According to DFT-r2SCAN, monoclinic Sr3Pm2PuN6 [C2/m, no. 12] has a sizes of spin moments without 4f moments (with spin-orbit coupling, Pu) of 2.28 μB, a sizes of spin moments without 4f moments (with spin-orbit coupling, N) of 0.11 μB and a net spin moment without 4f moments (with spin-orbit coupling) of 1.89 μB per formula unit.
According to r²SCAN+rVV10, monoclinic Cs2Dy2NpS6 [C2/m, no. 12] has a sizes of spin moments without 4f moments (with spin-orbit coupling, Np) of 2.80 μB.
At the r²SCAN+rVV10 level, hexagonal Er6MnBi2 [P-62m, no. 189] shows a sizes of spin moments without 4f moments (with spin-orbit coupling, Er) of 0.31 μB, a sizes of spin moments without 4f moments (with spin-orbit coupling, Mn) of 3.61 μB and a net spin moment without 4f moments (with spin-orbit coupling) of 0.96 μB per formula unit.
At the DFT-r2SCAN level, tetragonal Sr2SmCu2TaO8 [P4/mmm, no. 123] shows a sizes of spin moments without 4f moments (with spin-orbit coupling, Cu) of 0.51 μB.
According to r²SCAN+rVV10, monoclinic Tl2Dy2NpS6 [C2/m, no. 12] has a sizes of spin moments without 4f moments (with spin-orbit coupling, Np) of 2.80 μB.
According to r²SCAN+rVV10, rhombohedral Pb2TbUS6 [R3, no. 146] has a sizes of spin moments without 4f moments (with spin-orbit coupling, U) of 1.13 μB.
According to DFT-r2SCAN, tetragonal SmCoSb2 [P4/nmm, no. 129] has a sizes of spin moments without 4f moments (with spin-orbit coupling, Co) of 1.37 μB.
According to DFT-r2SCAN, Rb2PrPuO6 [Fm-3m] has a sizes of spin moments without 4f moments (with spin-orbit coupling, Pu) of 1.12 μB.
According to r²SCAN+rVV10, trigonal NdPuSbI2 [P3m1, no. 156] has a sizes of spin moments without 4f moments (with spin-orbit coupling, Pu) of 5.02 μB and a net spin moment without 4f moments (with spin-orbit coupling) of 5.50 μB per formula unit.